Simulation summary

Compound & Case & Functional & Remark & Equilibrium coverage (200 °C, under 10 Pa of Br2) [per nm²] & Equilibrium coverage (300 °C, under 10 Pa of Br2) [per nm²] & Equilibrium coverage (400 °C, under 10 Pa of Br2) [per nm²] \\
\hline
atomic Br adlayer on Si-terminated HfSi(210) (b < c < a) & surface cell area 1.07 nm² & harmonic free energies on rev-vdW-DF2 & not checked against measurements; rough, and ignores reactions & 8.4 & 7.5 & 7.5 \\